Formula; Symmetry; Functional; ΔEf [eV atom⁻¹]
Cr₂WMoN₄; No. 156; MACE-MPA-0 (machine-learned potential); -0.40